CaNi6As4 (P-6m2, #187)
functional: r²SCAN
states at the Fermi level per eV per atom of its element (Ca 3d): 0.21
states at the Fermi level per eV per atom of its element (Ni 3d): 0.59
states at the Fermi level per eV per atom of its element (As 4s): 0.048
states at the Fermi level per eV per atom of its element (As 4p): 0.34

Zr2Ti4C3As3 (C2/c, #15)
functional: r²SCAN
states at the Fermi level per eV per atom of its element (Zr 4d): 0.75
states at the Fermi level per eV per atom of its element (Ti 3d): 1.05
states at the Fermi level per eV per atom of its element (C 2p): 0.17
states at the Fermi level per eV per atom of its element (As 4s): 0.017
states at the Fermi level per eV per atom of its element (As 4p): 0.63

Mg2Ni3Cu (R-3m)
functional: r²SCAN
states at the Fermi level per eV per atom of its element (Ni 3d): 0.97
states at the Fermi level per eV per atom of its element (Cu 3d): 0.18

Li4AlIrO6 (C2, #5)
functional: r²SCAN
states at the Fermi level per eV per atom of its element (Al 3p): 0.007
states at the Fermi level per eV per atom of its element (Ir 5d): 0.75
states at the Fermi level per eV per atom of its element (O 2p): 0.090

Sr3Mg2As4 (C2/m, #12)
functional: r2SCAN+rVV10
states at the Fermi level per eV per atom of its element (Sr 4d): 0.072
states at the Fermi level per eV per atom of its element (As 4s): 0.010
states at the Fermi level per eV per atom of its element (As 4p): 0.11

Ca3Au3Al8 (C2/m, #12)
functional: r²SCAN
states at the Fermi level per eV per atom of its element (Ca 3d): 0.30
states at the Fermi level per eV per atom of its element (Au 5d): 0.067
states at the Fermi level per eV per atom of its element (Al 3p): 0.25

FeNi2Ir (P4/mmm, #123)
functional: r²SCAN
states at the Fermi level per eV per atom of its element (Fe 3d): 0.27
states at the Fermi level per eV per atom of its element (Ni 3d): 0.43
states at the Fermi level per eV per atom of its element (Ir 5d): 0.65

CaAg2Ga2 (I4/mmm, #139)
functional: r²SCAN
states at the Fermi level per eV per atom of its element (Ca 3d): 0.51
states at the Fermi level per eV per atom of its element (Ag 4d): 0.082
states at the Fermi level per eV per atom of its element (Ga 4s): 0.057
states at the Fermi level per eV per atom of its element (Ga 4p): 0.69

CaLaMg14 (P-6m2, #187)
functional: r²SCAN
states at the Fermi level per eV per atom of its element (Ca 3d): 0.54
states at the Fermi level per eV per atom of its element (La 5d): 1.18
states at the Fermi level per eV per atom of its element (La 4f): 0.080

HfZr2Co2 (P4/mbm)
functional: r²SCAN
states at the Fermi level per eV per atom of its element (Hf 5d): 1.27
states at the Fermi level per eV per atom of its element (Zr 4d): 0.94
states at the Fermi level per eV per atom of its element (Co 3d): 0.71

ZrNi2In5 (I4/mmm, #139)
functional: r²SCAN
states at the Fermi level per eV per atom of its element (Zr 4d): 0.95
states at the Fermi level per eV per atom of its element (Ni 3d): 0.50
states at the Fermi level per eV per atom of its element (In 5s): 0.030
states at the Fermi level per eV per atom of its element (In 5p): 0.17

Ca2YGa6 (P6/mmm, #191)
functional: r²SCAN
states at the Fermi level per eV per atom of its element (Ca 3d): 0.29
states at the Fermi level per eV per atom of its element (Y 4d): 0.69
states at the Fermi level per eV per atom of its element (Ga 4s): 0.005
states at the Fermi level per eV per atom of its element (Ga 4p): 0.26

Sc4CSeS2 (P2/m, #10)
functional: r²SCAN
states at the Fermi level per eV per atom of its element (Sc 3d): 0.56
states at the Fermi level per eV per atom of its element (C 2p): 0.057
states at the Fermi level per eV per atom of its element (Se 4p): 0.059
states at the Fermi level per eV per atom of its element (S 3p): 0.056

Sc2InGa (Pmma)
functional: r²SCAN
states at the Fermi level per eV per atom of its element (Sc 3d): 0.61
states at the Fermi level per eV per atom of its element (In 5s): 0.015
states at the Fermi level per eV per atom of its element (In 5p): 0.10
states at the Fermi level per eV per atom of its element (Ga 4s): 0.032
states at the Fermi level per eV per atom of its element (Ga 4p): 0.12

CaAuGe (Pnma)
functional: r²SCAN
states at the Fermi level per eV per atom of its element (Ca 3d): 0.20
states at the Fermi level per eV per atom of its element (Au 5d): 0.071
states at the Fermi level per eV per atom of its element (Ge 4s): 0.024
states at the Fermi level per eV per atom of its element (Ge 4p): 0.34

VMn2Fe5 (I4/mmm)
functional: r²SCAN
states at the Fermi level per eV per atom of its element (V 3d): 0.24
states at the Fermi level per eV per atom of its element (Mn 3d): 0.53
states at the Fermi level per eV per atom of its element (Fe 3d): 0.72